Computed values

When the reaction O-H* + (O)2Zr(NEtMe)2* → (O)3Zr(NEtMe)* + HNEtMe (later ligand exchange; following O-H* + Zr(NEtMe)4 → O-Zr(NEtMe)3* + HNEtMe and then O-H* + O-Zr(NEtMe)3* → (O)2Zr(NEtMe)2* + HNEtMe; the grafted Zr is bonded to four O of the surface) on hydroxylated monoclinic ZrO2(-111), with 4.5 bridging OH per nm² (1.33 nm² cell) is calculated with RPBE//r2SCAN+rVV10 (remark: not checked against measurements; may be largely strain; the initial surface has a lower form), the energy of reaction including desorption of the gaseous product is 0.34 eV and the ΔE_rxn to the adsorbed products, prior to product desorption is -0.37 eV.